At the r²SCAN level, hexagonal Pt3AuB(21-30) (P-62m, hexagonal) shows a surface energy σ of 1.43 J/m2.
According to r²SCAN, orthorhombic MgAg6Cd(100) (Pmm2, orthorhombic) has a surface energy σ of 1.03 J/m2.